r2SCAN+rVV10 gives the reaction C=C + HF → C(F)-CH of one molecule with one C=C bond in a-C:H network whose H atomic fraction is 36% (represented by C₉₆H₅₄) (at one 1.35 Å bond picked as typical, with the attacked C bonded to 3 C, and the double bond's other C to 1 H and 2 C at angles of 120° and 124° to the bond, with the molecule beside it, before it reacts) (remark: the glass is a bond-switching model) a Bader charge on the attacked C atom of 0.07 e, a Bader charge of the double bond's other C of -0.11 e, a Bader charge on the F atom of the molecule of -0.80 e and a Bader effective charge of the H atom that undergoes transfer of 0.76 e.